Computed values

## Mo3 Ni2 O8 (space group P6_3mc, No. 186)
r2SCAN+U results
energy above the convex hull: 127 meV/atom
calculated density: 6.23 g/cm³

## 2H-SnS2 (space group P-3m1)
r2SCAN+rVV10 and r2SCAN results
effective LO phonon energy ħω_LO: 37 meV

## SrRuO3 (space group P21/m), at 600 K
r²SCAN results
50% quantile of the κ_L-weighted phonon frequency distribution for a 100 nm grain size: 96 1/cm
90% quantile of the κ_L-weighted phonon frequency distribution for a 100 nm grain size: 285 1/cm

## Ca2 N1 Nb1 O3 (space group Cmc2_1, No. 36), 600 K
r²SCAN results
median mean free path Λ of thermal energy carriers: 18 nm
thermal-conductivity-weighted median phonon group velocity: 3.5 km/s
thermal-conductivity-weighted median phonon lifetime: 4.9 ps